Calculated properties

At the r²SCAN+rVV10 level, Y4GeSb2As (No. 10) shows a shortest Y–As distance of 2.93 Å, a shortest Y–Ge distance of 2.93 Å and a shortest Y–Sb distance of 3.07 Å.

According to r²SCAN+rVV10, Sr3Ba3Sb4As2 (No. 189) has an As–As nearest-neighbor distance of 2.61 Å, a Sb–Sb nearest-neighbor distance of 2.86 Å, a shortest Ba–As distance of 3.29 Å and a shortest Sr–As distance of 3.35 Å.

At the r²SCAN+U level, CuTi3V2P6O24 (No. 1) shows a shortest P–O distance of 1.48 Å, a shortest Ti–O distance of 1.86 Å, a shortest Cu–O distance of 1.91 Å and a shortest V–O distance of 2.11 Å.

At the r²SCAN level, ZnCuMgLa (No. 216) shows a shortest La–Zn distance of 3.02 Å and a shortest Mg–Cu distance of 3.02 Å.

According to r²SCAN, Al2Co2La5 (No. 55) has a shortest La–Co distance of 2.38 Å, a shortest Co–Al distance of 2.60 Å and a La–La nearest-neighbor distance of 3.06 Å.

According to r²SCAN, Mn2Pt9In (P4/mmm) has a shortest Mn–Pt distance of 2.75 Å, a Pt–Pt nearest-neighbor distance of 2.75 Å and a shortest Pt–In distance of 2.79 Å.

At the r²SCAN level, UCu2S4 (No. 74) shows a shortest Cu–S distance of 2.28 Å and a shortest U–S distance of 2.53 Å.

According to r²SCAN, Pd6AgAu5 (P2/m) has a shortest Pd–Au distance of 2.82 Å, a shortest Ag–Au distance of 2.83 Å and an Au–Au nearest-neighbor distance of 2.83 Å.

At the r²SCAN level, MgIrCuIn (F-43m) shows a shortest Ir–In distance of 2.74 Å, a shortest Mg–Cu distance of 2.74 Å and a shortest Mg–Ir distance of 2.74 Å.

At the r²SCAN+rVV10 level, PdKRbCl4 (No. 47) shows a shortest Pd–Cl distance of 2.32 Å, a shortest K–Cl distance of 3.20 Å and a shortest Rb–Cl distance of 3.30 Å.

At the r²SCAN+U level, PuCoSrO5 (No. 15) shows a shortest Co–O distance of 1.94 Å, a shortest Pu–O distance of 2.00 Å and a shortest Sr–O distance of 2.45 Å.

According to r²SCAN+rVV10, GdTmAg2Te4 (Cmm2) has a shortest Ag–Te distance of 2.88 Å, a shortest Tm–Te distance of 2.98 Å and a shortest Gd–Te distance of 3.05 Å.